First-principles data

| crystal | system | method | nearest-neighbor Ni-O distance (charge state -3) [Å] | displacement of Ni from the lattice site in charge state -3 [Å] |
|---|---|---|---|---|
| C-type Dy2O3 | nickel substituting for dysprosium, Wyckoff 8a site, 6-fold coordinated by O, mean neighbour distance 2.28 Å | r2SCAN | 1.86 | 1.40 |